DFT results

When rhombohedral Lu4Zr3TiO14 (No. 166) is calculated with GGA-PBEsol (remark: doubtful: the cell and its end members may not have kept one structure), the enthalpy of mixing ΔH_mix from the Fd-3m end members Lu2Ti2O7 and Lu2Zr2O7 is 2.506 meV/atom.